With rev-vdW-DF2, we obtain for Ir(acac)(CO)(ads) on Ir(111) (acac: acetylacetonate) a d_min(Ir_ads-Ir_surf) of 2.52 Å, a shortest adsorbate-to-substrate C–Ir bond distance of 2.00 Å, a largest C-C bond length inside the adsorbate of 1.50 Å, a r_max(Ir–O), adsorbate-internal bonds of 2.08 Å, a r_max(C–O), adsorbate-internal bonds of 1.31 Å and a d(Ir–C) in the adsorbate of 2.01 Å.